Computed values

Calculations on N on O's site next to Sc on Hf's site in HfO2 (space group Pca21) (charge +3, spin 1/2, on the O site with 3 Hf at a mean 2.10 Å, about C1 symmetry) with r2SCAN on HSE06 geometries (remark: the electron may be partly the host's own) yield a sum of Hf atomic spin populations of 0.02 electrons, a sum of N atomic spin populations of 0.55 electrons, a sum of O atomic spin populations of 0.42 electrons and a sum of Sc atomic spin populations of 0.02 electrons.
With r2SCAN on HSE06 geometries, we obtain for La on Hf's site next to a vacancy of O in HfZrO4 (space group Pc) (polar orthorhombic phase, Hf and Zr in alternate (001) planes, charge 0, spin 1/2, on the O site with 2 Hf and 1 Zr at a mean 2.11 Å, about C1 symmetry) a sum of Hf atomic spin populations of 0.15 electrons, a sum of La atomic spin populations of 0.19 electrons, a sum of O atomic spin populations of 0.31 electrons and a sum of Zr atomic spin populations of 0.34 electrons.